Simulation summary

Pb3SnSe2Te2 (space group P4mm), neutral Te vacancy (next to 6 Pb), 32-atom cell, from the pure elements by MACE-MPA-0 (machine-learned potential) (remark: doubtful: it includes the strain energy of another functional's geometry) → defect formation energy 1.41 eV
monoclinic Sn₂GeTe₃Se (space group #8) by PET-OMAD-S (machine-learned potential) → volume 28.9 Å³/atom
Rb2NaLiTe2 (space group P-4m2) by r2SCAN → volume 35.2 Å³/atom
monoclinic LaVO₄ (space group #14), substitutional tungsten impurity at the vanadium site, 1-in-4 replacement by r2SCAN → substitution energy E_sub 2.54 eV
triclinic In₅Ga₃Te₂Se₆ (space group #1), substitutional lead impurity at the indium site (site 1 of 5), 1-in-10 replacement by PET-OMAD-S+D3(BJ) (machine-learned potential) → substitution energy E_sub 1.06 eV
Bi2Si3O9 (space group P63/m), Be substituting for Bi, 1 in 4 by PBEsol → a-axis length 6.754 Å, lattice parameter c 9.674 Å, ⟨d⟩ from the doped site to its 3 NNs 1.559 Å, ΔV_atom/V_atom -0.657 %
orthorhombic InPd₄Sb₃ (space group #44) by HSE06 → N(E) within ~0.4 eV of EF 0.321 states/eV per atom
orthorhombic La₃LuNi₄Sn₂ (space group #38) by PET-OMat-S (machine-learned potential) → isotropic aggregate VS 1.728 km/s, elastic-constant Debye temperature TD 207.6 K